Calculated properties

| formula | symmetry | system | method | remark | formation energy [eV] |
|---|---|---|---|---|---|
| Cl$_{12}$NiSc$_7$ | R$\bar{3}$, #148 | V$_{Sc}^{0}$ (next to 5 Cl and 1 Ni), 40-site supercell, all Δμ = 0 relative to the elemental phases | optPBE-vdW | doubtful: it includes the strain energy of another functional's geometry | 1.9 |
| Pt8Te | I4/mmm | neutral Pt vacancy (next to 11 Pt and 1 Te), 27-atom cell, Pt-rich | PET-OMat-S (machine-learned potential) | - | 0.6 |
| K$_2$NbO$_6$Ru | Fm$\bar{3}$m, #225 | V$_{K}^{0}$, 30-site supercell, all Δμ = 0 relative to the elemental phases | r²SCAN+rVV10 | - | 4.2 |
| Rh3Zn2Al | Cmmm | neutral Zn vacancy (site 3 of 3), 36-atom cell, from the pure elements | PET-OMAD-S (machine-learned potential) | - | 2.8 |
| Ca$_2$GaPd$_3$ | R$\bar{3}$m, #166 | Ga$_{Pd}^{0}$, 24-site supercell, all Δμ = 0 relative to the elemental phases | HSE | doubtful: it includes the strain energy of another functional's geometry | 0.9 |
| GaNi$_2$Ti | P4/mmm, #123 | Ga$_{Ni}^{0}$, 32-site supercell, all Δμ = 0 relative to the elemental phases | r²SCAN+rVV10 | - | 0.8 |
| GeKLaSe$_4$ | P2$_1$, #4 | V$_{La}^{0}$, 28-site supercell, all Δμ = 0 relative to the elemental phases | PET-MAD-S 1.6+D3(BJ) (machine-learned potential) | - | 8.1 |
| AsBiTe$_2$Y$_4$ | P2/m, #10 | V$_{Bi}^{0}$, 32-site supercell, all Δμ = 0 relative to the elemental phases | LDA | doubtful: it includes the strain energy of another functional's geometry | 3.4 |